## amorphous SiO2 with 4.1 OH per nm², Mo(CO)6 adsorbed on a full inhibitor layer of bis(dimethylamino)dimethylsilane (bound by SiMe2(NMe2)2 + H* → SiC4H12N* + C2H7N; 2.1 per nm²), 1.45 nm² cell
HSE06-D3(BJ)//r2SCAN+rVV10 results
remark: not checked against measurements; one patch of a glass that a learned potential made; the slab has a lower form
molecular adsorption energy (negative if bound): -0.60 eV

## clean W(110), tetraisopropoxohafnium adsorbed on a full inhibitor layer of acetylacetone (enol) (bound by Hacac → C5H7O2* + ½ H2; 2.7 per nm²), 1.48 nm² periodic slab model
r2SCAN+rVV10 results
remark: not checked against measurements
molecular adsorption energy (negative if bound): -0.92 eV